First-principles data

| Formula | Symmetry | System | Method | Shortest Cr–As bond length, q = +1 [Å] |
|---|---|---|---|---|
| luzonite Ga3AlAs4 | P-43m | interstitial Cr, alloy with an ordered atomic arrangement | r²SCAN | 2.53 |